Rb2K2OCl2 [I4/mmm] by r2SCAN+rVV10 → electron density-of-states effective mass 0.46 mₑ, Nc at 300 K 7.9e+18 per cm³, E_CB2 − E_CB1 1.48 eV, hole eff. mass 1.8 mₑ, mdh* 6.2 mₑ, valence-band effective DOS at 300 K 3.9e+20 per cm³
orthorhombic gallium tin selenide (Ga₂SnSe₄) [Cccm] by r2SCAN+rVV10 → electron density-of-states effective mass 0.86 mₑ, Nc at 300 K 2e+19 per cm³, E_CB2 − E_CB1 0.20 eV, hole eff. mass 0.45 mₑ, mdh* 0.80 mₑ, valence-band effective DOS at 300 K 1.8e+19 per cm³
monoclinic sodium silver plutonium sulfide (NaAgPuS₃) [P2₁/m] by DFT (r2SCAN) → electron density-of-states effective mass 6.3 mₑ, Nc at 300 K 3.9e+20 per cm³, energy offset of the next same-spin conduction band 0.00 eV, spin splitting between the conduction band edges 1.34 eV, hole eff. mass 1.3 mₑ, mdh* 1.6 mₑ
orthorhombic NbO(AsO₄) [Pna2₁] by DFT (r2SCAN) → electron density-of-states effective mass 5.4 mₑ, Nc at 300 K 3.2e+20 per cm³, E_CB2 − E_CB1 0.00 eV, hole eff. mass 8.2 mₑ, mdh* 9.8 mₑ, valence-band effective DOS at 300 K 7.7e+20 per cm³
KRhH2Cl8 [P-1] by r2SCAN+rVV10 → electron density-of-states effective mass 4.3 mₑ, Nc at 300 K 2.2e+20 per cm³, energy offset of the next same-spin conduction band 0.04 eV, hole eff. mass 9.9 mₑ, mdh* 10 mₑ, valence-band effective DOS at 300 K 8.3e+20 per cm³
monoclinic Zn₂InTeO₆ [C2/c] by DFT (r2SCAN) → electron density-of-states effective mass 3.2 mₑ, Nc at 300 K 1.4e+20 per cm³, energy offset of the next same-spin conduction band 2.27 eV, hole eff. mass 3.4 mₑ, mdh* 5.8 mₑ, valence-band effective DOS at 300 K 3.5e+20 per cm³
PdF2-type NiF2 [Pa-3] by r2SCAN+U → electron density-of-states effective mass 15 mₑ, Nc at 300 K 1.4e+21 per cm³, energy offset of the next same-spin conduction band 0.00 eV, hole eff. mass 2.2 mₑ, mdh* 2.3 mₑ, valence-band effective DOS at 300 K 8.7e+19 per cm³
tetragonal titanium oxide (Ti₄O₅) [I4/m] by r2SCAN+U → electron density-of-states effective mass 1.3 mₑ, Nc at 300 K 3.5e+19 per cm³, energy offset of the next same-spin conduction band 0.46 eV, hole eff. mass 1.9 mₑ, mdh* 8.1 mₑ, valence-band effective DOS at 300 K 5.8e+20 per cm³